Computed values

Q: What does r²SCAN give for Li2PtSb (lithium platinum antimonide) (F-43m)?
A: The mean ε2 over 800–2500 nm (interband only, no Drude term) is 8.1.

Q: What does r²SCAN give for Ta3Ga7 intermetallic (C2/m)?
A: The mean ε2 over 800–2500 nm (interband only, no Drude term) is 43.

Q: What does r²SCAN give for Cu2Zn7 intermetallic (P-31m)?
A: The mean ε2 over 800–2500 nm (interband only, no Drude term) is 40.

Q: What does r2SCAN+rVV10 give for Ge2IrTe2Se2 (C2/m)?
A: The mean ε2 over 800–2500 nm (interband only, no Drude term) is 12.

Task: estimate the r2SCAN+rVV10 result for Ba2CaPd3Bi4 intermetallic (P-4m2).
Answer: mean ε2 over 800–2500 nm (interband only, no Drude term) 24

Task: estimate the r²SCAN result for CaCoSi2 (calcium cobalt silicide) (P21/m).
Answer: mean ε2 over 800–2500 nm (interband only, no Drude term) 22

Task: estimate the r²SCAN result for LaIr2GaSi (I4mm).
Answer: mean ε2 over 800–2500 nm (interband only, no Drude term) 18

Q: What does r²SCAN give for Zr2IrGe (zirconium iridium germanide) (P21/m)?
A: The mean ε2 over 800–2500 nm (interband only, no Drude term) is 29.